Simulation summary

Formula, Space group, Method, Bulk modulus K [GPa]
Y8C3Se3S, R-3m, r2SCAN, 92
HfCuAs2, P4/nmm, r2SCAN, 122
RuGe, Pnma, r2SCAN, 201
FePd2, I4/mmm, r2SCAN, 171